First-principles data

| formula | space group | method | electronic permittivity by r2SCAN |
|---|---|---|---|
| CsNaSe | P4/nmm | r2SCAN | 3.78 |
| CdCa4O5 | I4/m, no. 87 | r2SCAN | 3.85 |
| SnSr2SeS3 | Ama2, no. 40 | r2SCAN | 4.95 |
| Cs2Zr3O7 | P-1 | r2SCAN | 3.41 |
| Rh3GaO6 | R3, no. 146 | r2SCAN | 10.14 |
| CaYAlO4 | I4mm | r2SCAN | 3.81 |
| NaRbBr2 | R-3m, no. 166 | r2SCAN | 2.58 |
| WNbCsO6 | Ima2, no. 46 | r2SCAN | 4.70 |